Computed values

Sc-doped wurtzite GaN with Sc on 50% of cation sites, cell and ions relaxed to zero stress, one Ga24Sc24N48 SQS cell, single ferroelectric domain
functional: r²SCAN
remark: not checked against measurements
piezoelectric constant e33: 2.53 C/m²
piezoelectric constant e31: -0.57 C/m²
piezoelectric constant e15: -0.17 C/m²
piezoelectric constant e31,f of a clamped film: -2.62 C/m²

polar Pca2₁ phase of HfO2 with 3.12 cat.% Ba and compensating vacancies on 1.56% of O sites, film orientation (111), biaxial strain -1%, alloy model: one Hf31BaO63 SQS, domain state: single, tensor axes: 1 = long axis, 3 = P direction from the fluorite reference
functional: DFT-LDA
remark: not checked against measurements
piezoelectric constant e33: -1.80 C/m²
piezoelectric constant e31: -1.16 C/m²
piezoelectric constant e32: -1.63 C/m²
piezoelectric constant e15: -0.12 C/m²
piezoelectric constant e24: 0.63 C/m²